Computed values

Within HSE06, a single O₂ molecule in an interstitial position in low-density (5.24 g/cm³) amorphous InGaZnO₄ (at a site beside a void where it rests at charge 0 as a triplet O2 molecule, with O bonded to no metal, and O bonded to no metal, Fermi level at the conduction band minimum, against O2 gas) (remark: a learned potential made the glass; not checked against measurements, and a related check on crystals missed; without dispersion; one site in one model; includes a lasting rearrangement of the glass) is found to have a defect formation energy, q = -1 of -0.54 eV and a defect formation energy, q = -2 of -0.77 eV.
the gas-phase dissociative ionization e⁻ + iPrOH → (CH3)2COH⁺ + H + 2 e⁻ (parent molecule: isopropanol) was studied in ωB97M-V//ωB97X-D3(BJ), where its 0 K thermochemical limit for the reaction equals 9.98 eV.
Si-O bond breaking by H₃PO₄ in the water-solvated Si(CH₃)(OH)₂-OSiH₃ cluster model of a low-permittivity organosilicate (3 further explicit waters, etchant at 1 mol/L, an alternative to the lowest path found, associative path) was studied in r2SCAN-D4/SMD//B3LYP-D4 (remark: this method missed its lab check; a structure keeps a stray imaginary mode), where its free energy of activation ΔG_act (25 °C, max. rise from reactants or any prior minimum) equals 81.3 kJ mol⁻¹.
polar orthorhombic (Pca21) ZrO2 with Sc on 6.25% of the cation sites and compensating vacancies on 1.56% of the O sites ((111) film at -1% biaxial strain, one quasi-random Zr30Sc2O63 cell, uniform polarization reversal with the polar and spacer layers swapping roles) was studied in r2SCAN+rVV10 (remark: this method missed its lab check; real films switch at far lower fields), where its E_c,int from the path's maximum slope, forward direction equals 8.3 MV/cm and its theoretical intrinsic coercivity from the steepest slope of the polarization-reversal path, backward equals 7.3 MV/cm.
Within HSE06 (relaxed in HSE06), oxygen interstitial defect in amorphous In-Ga-Zn oxide of metal composition In:Ga:Zn = 1:3:2 (at a site where it rests at charge 0 as a peroxide ion, with O bonded to Ga at 1.87 Å, Zn at 2.13 Å, In at 2.46 Å, and O bonded to In at 2.18 Å, In at 2.26 Å) (remark: a learned potential made the glass; not checked against measurements, and a related check on crystals missed; the RPA puts such levels lower in energy; one site in one model) is found to have an E_CBM - E(0/−2) of 1.21 eV.
(cyclopentadienyl)tris(dimethylamido)hafnium adsorbed on a full inhibitor layer of benzotriazole (bound by benzotriazole + OH* → C6H4N3* + H2O; 2.1 per nm²) on amorphous SiO₂ with 4.1 OH/nm² (1.45 nm² cell) was studied in transition-state theory on rev-vdW-DF2//r2SCAN+rVV10 (remark: not checked against measurements; one patch of a glass that a learned potential made; the slab has a lower form; with estimated vibrations), where its Arrhenius activation energy for molecular desorption (250 °C) equals 0.79 eV, its log10 of the rate constant for non-dissociative desorption in s⁻¹ at 150 °C equals 9.6, its log10 of the rate constant for non-dissociative desorption in s⁻¹ at 250 °C equals 11.5 and its log10 of the rate constant for non-dissociative desorption in s⁻¹ at 350 °C equals 12.7.
BCl₃ + CH₃ → BCl₂ + CH₃Cl (abstraction, gas phase) was studied in ωB97M-V//ωB97X-D3(BJ), where its Eckart tunneling correction factor for the highest transition state at 100 °C equals 1, its Eckart tunneling correction factor for the highest transition state at 200 °C equals 1, its Eckart tunneling correction factor for the highest transition state at 300 °C equals 1 and its Eckart tunneling correction factor for the highest transition state at 400 °C equals 1.
an isolated slab with 8 metal-atom layers built from bulk P21/c HfO₂ in the (011) orientation (with 1 × (O replaced by NH) on each face per 37 Å² cell) was studied in PBEsol on r2SCAN+rVV10 geometries (remark: not checked against measurements; sensitive to the arrangement of H), where its absolute electrostatic potential energy difference between the vacuum regions on either side of the slab equals 0.00 eV.
Within LAK on r2SCAN geometries, an O atom (neighbours Ga at 1.86 Å (which has 4 O), In at 2.10 Å (5 O), In at 2.11 Å (4 O); 3.51 Å from the defect) at an O vacancy (charge +1; the missing O was bonded to 1 In, 1 Ga and 2 Zn; nearest metals Zn at 1.8 Å, In at 2.0 Å, Zn at 2.3 Å, Ga at 2.5 Å and Zn at 3.2 Å) in amorphous In-Ga-Zn oxide (In:Ga:Zn = 1:1:2) (remark: not checked against measurements; a learned potential made the glass; it may ionize in a larger cell; this form is never the stable one in HSE06) is found to have a ¹⁷O a_iso of -68.2 MHz, an oxygen-17 principal hyperfine parameter A of smallest magnitude of -59.7 MHz, an intermediate-magnitude principal component of the oxygen-17 hyperfine interaction of -60.2 MHz and a largest-magnitude ¹⁷O A-tensor principal component of -84.7 MHz.
Within PBEsol, Zr3Al [Pm-3m] (remark: not checked against measurements) is found to have a Drude plasma frequency squared, (ħω_p,D)² of 14.4 eV².
A free-standing 0.61 nm thick (110) film of NiAl [Pm-3m] (3 atomic layers, with 8.6 Cl atoms/nm² adsorbed in an ordered layer on the top face) was studied in r2SCAN, where its Cl height above the topmost atom of the film equals 1.73 angstrom, its closest contact distance from adsorbed chlorine to any nickel atom equals 2.32 angstrom, its closest contact distance from adsorbed chlorine to any aluminum atom equals 2.41 angstrom and its shortest distance from adsorbed Cl to Cl equals 2.86 Å.
Within PBE0-D3(BJ)/SMD//B3LYP-D4, the aqueous cleavage of the Zn-O bond of Zn(OH)(H2O)2-OZn(OH)(H2O)2 (a cluster model of an oxide of In, Ga, Zn or Sn, such as IGZO or ITO) by NH2OH (by its O) (3 further explicit waters, etchant at 1 mol/L, a path on which the metal first binds the new group) (remark: this method missed its lab check; the change with temperature is unreliable; the metal has fewer neighbors than in many solids, so may react far more easily than its film; the metal may hold too few waters; ωB97M-V's barriers on metals are below measured ones; forms with a further bridge, which can be much lower, were left out) is found to have a common logarithm of the transition-state theory (TST) rate per bond per second in 1 molar etchant at 80 °C of 6.1.
Within optB88-vdW//rev-vdW-DF2, cleavage of oxygen from surface-bound MoOBr, with MoBr and O both staying adsorbed, on tetragonal MoSi₂(112) terminated by silicon (remark: the same calculation in rev-vdW-DF2 missed its lab check) is found to have an activation barrier relative to the adsorbed reactant of 0.99 eV.
Within r2SCAN, a Ga atom (bonded to 6 O; 3.85 Å from the defect) at an O vacancy holding one H (charge +1; as H on metal; the missing O was bonded to 3 Ga; nearest metals Ga at 1.7 Å, Ga at 2.5 Å, Ga at 2.6 Å, Ga at 3.6 Å and Ga at 3.6 Å) in amorphous Ga2O3 (remark: such values missed their lab check; a learned potential made the glass; includes a lasting rearrangement of the glass) is found to have a nuclear quadrupole coupling constant C_Q of ⁷¹Ga of -18.7 MHz and a quadrupolar asymmetry parameter η_Q of 0.79.
the reaction CH3CH* → CH2CH* + H* on Si-terminated TiSi(210) (axes b < c < a) was studied in optB88-vdW//rev-vdW-DF2 (remark: not checked against measurements), where its reaction energy relative to isolated adsorbed species, without coadsorbate interactions equals 0.40 eV.
Within optB88-vdW//rev-vdW-DF2, Si₂H₆* → SiH₃SiH₂* + H* on Rh(111) already carrying 4.0 × 10¹⁴ Cl adatoms/cm² (1.01 nm² cell) (remark: the same calculation in rev-vdW-DF2 missed its lab check on clean surfaces' barriers; it may split as it lands; the saddle is mainly another motion than the bond's breaking) is found to have an activation barrier relative to the adsorbed reactant of 0.03 eV.